DFT results

Within r²SCAN, the fcc Cu Σ13 (320)[001] symmetric tilt grain boundary containing Ge (site of lowest segregation energy, one solute atom per 0.69 nm²) is found to have a nearest Cu neighbor distance of the Ge solute of 2.28 Å, a QTAIM charge of the Ge solute of -0.03 e and an atomic volume of the Ge solute (Voronoi) of 11.7 Å3.